DFT results

Task: estimate the optB88-vdW//r2SCAN+rVV10 result for a full inhibitor layer of butyl(dimethylamino)dimethylsilane (bound by SiMe2(nBu)(NMe2) → SiC8H20N* + ½ H2) on clean Ru(0001) (inhibitor coverage 1.9 nm⁻² (molecules), 1.57 nm² cell) (remark: r2SCAN+rVV10 missed its lab check on layers' densities and losses).
Answer: mean energy of reaction per molecule -1.28 eV and reaction energy for returning the most weakly bound molecule to the layer -1.10 eV

Q: What does ωB97M-V//r2SCAN+rVV10 give for a full inhibitor layer of pyrrole (bound by pyrrole + OH* → C4H4N* + H2O) on a-Al2O3 (7.2 OH/nm²) (inhibitor coverage 2.7 nm⁻² (molecules), 1.11 nm² cell) (remark: r2SCAN+rVV10 missed its lab check on layers' densities and losses; one patch of a glass that a learned potential made; sensitive to the site; the slab has a lower form; this layer may not form)?
A: The mean energy of reaction per molecule is 0.10 eV and the reaction energy for returning the most weakly bound molecule to the layer is 0.14 eV.

Task: estimate the RPBE//r2SCAN+rVV10 result for a full inhibitor layer of acetone (bound by acetone → C3H5O* + ½ H2) on clean Mo(110) (inhibitor coverage 4.6 nm⁻² (molecules), 1.54 nm² cell) (remark: r2SCAN+rVV10 missed its lab check on layers' densities and losses).
Answer: mean energy of reaction per molecule -0.14 eV and reaction energy for returning the most weakly bound molecule to the layer 0.57 eV

Q: What does optB88-vdW//r2SCAN+rVV10 give for a full inhibitor layer of pentanenitrile (bound by BuCN → C5H8N* + ½ H2) on clean Cu(111) (inhibitor coverage 6.1 nm⁻² (molecules), 1.48 nm² cell) (remark: r2SCAN+rVV10 missed its lab check on layers' densities and losses; the full layer is unfavourable at 200 °C and 100 Pa; this layer may not form)?
A: The mean energy of reaction per molecule is 0.09 eV and the reaction energy for returning the most weakly bound molecule to the layer is -0.14 eV.

Q: What does r2SCAN+rVV10 give for a full inhibitor layer of 1-hexyne (bound by BuCCH + H* → C6H11*) on a-SiO2 (4.1 OH/nm²) (inhibitor coverage 3.4 nm⁻² (molecules), 1.45 nm² cell) (remark: this method missed its lab check on layers' densities and losses; one patch of a glass that a learned potential made; the slab has a lower form; this layer may not form)?
A: The mean energy of reaction per molecule is -1.71 eV and the reaction energy for returning the most weakly bound molecule to the layer is -1.56 eV.

Task: estimate the RPBE//r2SCAN+rVV10 result for a full inhibitor layer of N,N-dimethylaniline (bound by PhNMe2 → C8H10N* + ½ H2) on bare TiN(100) (1.78 nm² cell, 2.2 molecules per nm²) (remark: r2SCAN+rVV10 missed its lab check on layers' densities and losses; its electronic state is in doubt).
Answer: mean energy of reaction per molecule 1.11 eV and reaction energy for returning the most weakly bound molecule to the layer 1.21 eV

Q: What does optB88-vdW//r2SCAN+rVV10 give for a full inhibitor layer of benzoic acid (bound by PhCOOH + NH2* → C7H5O2* + NH3) on amorphous Si3N4 film surface with NH2 and NH site densities of 4.3 and 4.3 nm⁻², respectively (inhibitor coverage 4.3 nm⁻² (molecules), 1.16 nm² cell) (remark: r2SCAN+rVV10 missed its lab check on layers' densities and losses; one patch of a glass that a learned potential made; the slab has a lower form)?
A: The mean energy of reaction per molecule is -0.94 eV and the reaction energy for returning the most weakly bound molecule to the layer is -0.81 eV.

Task: estimate the ωB97M-V//r2SCAN+rVV10 result for a full inhibitor layer of trimethoxy(propyl)silane (bound by Si(nPr)(OMe)3 + H* → SiC5H13O2* + CH4O) on hydroxylated monoclinic ZrO2 (-111) surface with a bridging OH density of 4.5 nm⁻² (inhibitor coverage 2.3 nm⁻² (molecules), 1.33 nm² cell) (remark: r2SCAN+rVV10 missed its lab check on layers' densities and losses; sensitive to the site).
Answer: mean energy of reaction per molecule -1.96 eV and reaction energy for returning the most weakly bound molecule to the layer -2.12 eV

Task: estimate the optB88-vdW//r2SCAN+rVV10 result for a full inhibitor layer of diethyl sulfide (bound by Et2S → Et2S*) on a-HfO2 (6.7 OH/nm²) (inhibitor coverage 2.5 nm⁻² (molecules), 1.19 nm² cell) (remark: r2SCAN+rVV10 missed its lab check on layers' densities and losses; one patch of a glass that a learned potential made; this layer may not form).
Answer: mean energy of reaction per molecule -0.99 eV and reaction energy for returning the most weakly bound molecule to the layer -0.91 eV

Q: What does rev-vdW-DF2//r2SCAN+rVV10 give for a full inhibitor layer of butanethiol (bound by BuSH → C4H9S* + ½ H2) on clean Co(0001) (inhibitor coverage 6.1 nm⁻² (molecules), 1.47 nm² cell) (remark: r2SCAN+rVV10 missed its lab check on layers' densities and losses)?
A: The mean energy of reaction per molecule is -1.81 eV and the reaction energy for returning the most weakly bound molecule to the layer is -1.95 eV.

Q: What does optB88-vdW//r2SCAN+rVV10 give for a full inhibitor layer of butylphosphonic acid (bound by BuPO3H2 + OH* → PC4H10O3* + H2O) on a-TiO2 (4.1 OH/nm²) (inhibitor coverage 3.4 nm⁻² (molecules), 1.46 nm² cell) (remark: r2SCAN+rVV10 missed its lab check on layers' densities and losses; one patch of a glass that a learned potential made)?
A: The mean energy of reaction per molecule is -1.40 eV and the reaction energy for returning the most weakly bound molecule to the layer is -1.23 eV.

Q: What does r2SCAN+rVV10 give for a full inhibitor layer of (dimethylamino)trimethylsilane (bound by SiMe3(NMe2) → SiC3H9* + C2H6N*) on W(110)-(2×1)-O (0.5 ML, threefold hollow sites) (inhibitor coverage 1.2 nm⁻² (molecules), 1.70 nm² cell) (remark: this method missed its lab check on layers' densities and losses; sensitive to the site)?
A: The mean energy of reaction per molecule is -1.83 eV and the reaction energy for returning the most weakly bound molecule to the layer is -1.70 eV.

Task: estimate the r2SCAN+rVV10 result for a full inhibitor layer of aniline (bound by aniline → C6H6N* + H*) on bare NiSi(010), in the setting Pnma, whose b is the shortest axis (1.13 nm² cell, 2.7 molecules per nm²) (remark: this method missed its lab check on layers' densities and losses; the slab has a lower form).
Answer: mean energy of reaction per molecule -1.82 eV and reaction energy for returning the most weakly bound molecule to the layer -1.47 eV

Task: estimate the optB88-vdW//r2SCAN+rVV10 result for a full inhibitor layer of ethanol (bound by EtOH → C2H5O* + ½ H2) on bare Pt(111) (1.67 nm² cell, 4.2 molecules per nm²) (remark: r2SCAN+rVV10 missed its lab check on layers' densities and losses).
Answer: mean energy of reaction per molecule -0.53 eV and reaction energy for returning the most weakly bound molecule to the layer -0.28 eV

Task: estimate the r2SCAN+rVV10 result for a full inhibitor layer of butanethiol (bound by BuSH + NH2* → C4H9S* + NH3) on 2×1 reconstruction of Si(100) with one NH2 and one H coadsorbed on each dimer and NH2 at the same end of every dimer in a row (inhibitor coverage 3.4 nm⁻² (molecules), 1.18 nm² cell) (remark: this method missed its lab check on layers' densities and losses; this layer may not form).
Answer: mean energy of reaction per molecule -0.59 eV and reaction energy for returning the most weakly bound molecule to the layer -0.51 eV